cubic NiP2 by r2SCAN -> vibrational free energy at 50 K 58 meV per atom, vibrational free energy at 100 K 57 meV per atom, vibrational free energy at 200 K 50 meV per atom, vibrational free energy at 298 K 34 meV per atom, vibrational free energy at 600 K -51 meV per atom, vibrational free energy at 1000 K -222 meV per atom
SrAlGeH (P3m1) by r2SCAN (remark: signs depend on the cell's orientation) -> electronic contribution to the Pockels coefficient r33 -8.19 pm/V, electronic contribution to the Pockels coefficient r51 -1.13 pm/V, electronic contribution to the Pockels coefficient r13 -0.88 pm/V, electronic contribution to the Pockels coefficient r22 -0.50 pm/V